Task: estimate the rev-vdW-DF2 result for Sb in place of one Ti atom 3.8 Å below the Si/Ti-terminated Ti5Si3(0001) surface.
Answer: perpendicular height of antimony measured from the outermost atoms of the clean surface -3.75 Å, off-center displacement of Sb 0.10 Å, shortest Sb–Ti distance 2.59 Å, shortest Sb–Si distance 2.74 Å, Bader net atomic charge Q(Sb) -0.38 e and Δr_max (host atoms) 0.19 Å